Calculated properties

Within a mean-field microkinetic model on RPBE//rev-vdW-DF2 (worse than guessing on published processes), the Ti(CH3)Cl3/SiH3N(CH3)2 thermal ALD process for TiSi2 on Si-terminated C49 TiSi2(021) (a < c < b setting) (doses: 10 Pa for 2 s then 100 Pa for 10 s, with 5 s purges) (remark: this model missed its lab check; the model has no sink for the precursor's carbon, so any that stays limits growth; no growth of TiSi2; that may be false, as this functional puts deposition too far uphill) is found to have a net Si growth per cycle (100 °C) of 0.00 atoms/nm², a net Ti growth per cycle (100 °C) of 0.00 atoms/nm², a net Si growth per cycle (200 °C) of 0.00 atoms/nm², a net Ti growth per cycle (200 °C) of 0.00 atoms/nm², a net Si growth per cycle (300 °C) of 0.013 atoms/nm² and a net Ti growth per cycle (300 °C) of 0.00 atoms/nm².
Within a mean-field microkinetic model on optB88-vdW//rev-vdW-DF2 (worse than guessing on published processes), thermal ALD of TiSi on Si-terminated TiSi(210) (axes b < c < a) from TiCpCl3, then SiH4, then H2 (doses: 10 Pa for 2 s then 100 Pa for 10 s then 100 Pa for 10 s, with 5 s purges) (remark: this model missed its lab check; the model has no sink for the precursor's carbon, so any that stays limits growth; some by-products' volatility is assumed; no growth of TiSi, with solid SiC favoured; that may be false, as this functional puts deposition too far uphill) is found to have a net Si growth per cycle (100 °C) of 0.00 atoms/nm², a net Ti growth per cycle (100 °C) of 0.00 atoms/nm², a net Si growth per cycle (200 °C) of 0.00 atoms/nm², a net Ti growth per cycle (200 °C) of 0.00 atoms/nm², a net Si growth per cycle (300 °C) of 0.033 atoms/nm² and a net Ti growth per cycle (300 °C) of 0.017 atoms/nm².
thermal ALD of Ti5Si3 on Si/Ti-terminated Ti5Si3(0001) from Ti(CH3)2Cp2, then SiH2I2 (doses: 10 Pa for 2 s then 100 Pa for 10 s, with 5 s purges) was studied in a mean-field microkinetic model on r2SCAN+rVV10//rev-vdW-DF2 (worse than guessing on published processes) (remark: this model missed its lab check; the model has no sink for the precursor's carbon, so any that stays limits growth; no growth of Ti5Si3; that may be false, as this functional puts deposition too far uphill; not yet steady), where its net Si growth per cycle (200 °C) equals 0.00 atoms/nm² and its net Ti growth per cycle (200 °C) equals 0.00 atoms/nm².
Within a mean-field microkinetic model on rev-vdW-DF2 (worse than guessing on published processes), the thermal ALD process for TaSi2 with Ta(CH3)3Cl2 as the first precursor and SiH2Cl2 as the second reactant on Si-terminated TaSi2(10-12) (doses: 10 Pa for 2 s then 100 Pa for 10 s, with 5 s purges) (remark: this model missed its lab check; the model has no sink for the precursor's carbon, so any that stays limits growth; some by-products' volatility is assumed; whether it grows is reversed if a metal atom can join or leave the film with one halogen; saturation is unsure, as dense layers rebuild the surface; self-limited growth) is found to have a net Si growth per cycle (400 °C) of 0.50 atoms/nm² and a net Ta growth per cycle (400 °C) of 0.27 atoms/nm².
Within a mean-field microkinetic model on r2SCAN+rVV10//rev-vdW-DF2 (worse than guessing on published processes), thermal ALD of ZrSi2 on ZrSi2(021) with Si termination (lattice axes c < a < b), ZrI4 then SiH3N(CH3)2 (doses: 10 Pa for 2 s then 100 Pa for 10 s, with 5 s purges) (remark: this model missed its lab check; some by-products' volatility is assumed; saturation is unsure, as dense layers rebuild the surface; no growth of ZrSi2, with solid SiC favoured; that may be false, as this functional puts deposition too far uphill) is found to have a net Si growth per cycle (200 °C) of 0.00 atoms/nm² and a net Zr growth per cycle (200 °C) of 0.00 atoms/nm².